Q: What does r2SCAN+rVV10 give for Li3ZrCl7 [Cm]?
A: The computed E$_g$ (direct) is 3.69 eV.

Task: estimate the DFT (r2SCAN) result for V$_4$Ga$_3$Al$_2$ [C2/m].
Answer: maximum spin moment within an atomic sphere 1.54 μB

Task: estimate the hybrid DFT (HSE06) result for PbSn$_3$S$_4$ [Pm].
Answer: computed E$_g$ (direct) 1.15 eV, computed SOC-corrected band gap 0.72 eV and computed direct band gap with SOC 1.02 eV

Q: What does hybrid DFT (HSE06) give for C$_{11}$H$_{21}$NO$_7$ [P2$_1$]?
A: The computed energy gap is 5.4 eV.

Q: What does r2SCAN+U give for Cu$_2$FeCrO$_4$ [P-3m1]?
A: The energy separation between the spin-up and spin-down valence band maxima is 0.01 eV and the onset of opposite-spin states above the bottom of the conduction band is 1.39 eV.

Task: estimate the DFT (r2SCAN) result for Y2Pt4Zn3Ga [P-4m2].
Answer: real dielectric function ε$_1$(633 nm) -9.5 and imaginary dielectric function ε$_2$(633 nm) 14

Q: What does DFT (r2SCAN) give for HfZrN2 [P63/mmc]?
A: The 11 component of the elastic stiffness tensor in Voigt notation is 529 GPa, the 12 component of the elastic stiffness tensor in Voigt notation is 132 GPa, the 13 component of the elastic stiffness tensor in Voigt notation is 138 GPa, the 33 component of the elastic stiffness tensor in Voigt notation is 493 GPa and the 44 component of the elastic stiffness tensor in Voigt notation is 183 GPa.

Q: What does DFT (r2SCAN) give for Ba$_2$TaO$_3$N [Cmcm]?
A: The shear modulus G is 59.4 GPa, the elastic modulus (E) is 153 GPa, the Poisson's coefficient ν is 0.28, the ρ$_{calc}$ is 7.54 g cm⁻³, the bulk modulus B is 117 GPa and the universal anisotropic index is 0.59.

Task: estimate the r2SCAN shifted to the HSE06 gap result for SnSbO2Br [Cmcm].
Answer: refractive index along the a axis at 589 nm 2.64, refractive index n$_b$ at 589 nm 2.52 and refractive index n in the crystallographic c direction at λ = 589 nm 2.67

Q: What does DFT (r2SCAN) give for Ba$_2$Pt$_6$SiAs [R-3m]?
A: The V$_{zz}$(As) is -1.45 ×10²¹ V/m², the asymmetry parameter of the electric field gradient at As is 0.00, the As NQCC (absolute value) is 10.9 MHz and the As NQR frequency ν$_{NQR}$ (highest line) is 5.45 MHz.

Q: What does r2SCAN shifted to the HSE06 gap give for PtRhSbO$_6$ [P-31c]?
A: The computed excess of the optical onset over the energy gap is 0.15 eV, the direct-transition absorption onset at α = 10 × 10⁴ cm⁻¹ is 2.80 eV, the direct absorption coefficient at 589 nm is 0.00 per μm and the limiting efficiency of a 0.5-micrometre-thick solar cell based on the direct absorption spectrum is 13.6 %.

Task: estimate the r2SCAN+rVV10 shifted to the HSE06 gap result for SrCeCuSe$_2$S [Cmcm].
Answer: refractive index along the a axis at 589 nm 2.50, refractive index n$_b$ at 589 nm 2.42 and refractive index n in the crystallographic c direction at λ = 589 nm 2.50

Task: estimate the DFT (r2SCAN) result for Pd$_8$In$_2$As [P4/mmm].
Answer: mean net atomic charge of Pd from Bader analysis -0.23 e, mean net atomic charge of In from Bader analysis 0.85 e and mean net atomic charge of As from Bader analysis 0.18 e

Task: estimate the DFT (r2SCAN) result for V5MoGe2 [P-4m2].
Answer: real dielectric function ε$_1$(633 nm) 4.1 and imaginary dielectric function ε$_2$(633 nm) 33

Q: What does r2SCAN+U give for SrCuMgF6 [C2/c]?
A: The computed energy gap is 2.8 eV.

Q: What does DFT (r2SCAN) give for NaBa$_3$Sm$_3$Si$_6$O$_{20}$ [Ama2]?
A: The minimum Si–O interatomic distance is 1.58 Å, the minimum Sm–O interatomic distance is 2.29 Å, the minimum Na–O interatomic distance is 2.38 Å and the minimum Ba–O interatomic distance is 2.62 Å.